Computed values

We ran r2SCAN+rVV10 on the reaction O-H* + HfCp(OMe)3 → O-Hf(C5H5)(OMe)2* + MeOH (HfCp(OMe)3 = (cyclopentadienyl)trimethoxohafnium) at a full inhibitor layer of acetic acid (bound by AcOH + OH* → C2H3O2* + H2O; 3.4 per nm²), less one molecule per cell, on amorphous SiO2 with 4.1 OH per nm² (1.45 nm² cell) (remark: one patch of a glass that a learned potential made; the slab has a lower form) and found that its TS H···O distance, shorter reacting contact is 1.09 Å, its max of the two reacting H-O distances at the TS is 1.36 Å, its TS Hf···O distance, shorter reacting contact is 2.09 Å and its max of the two reacting Hf-O distances at the TS is 2.38 Å.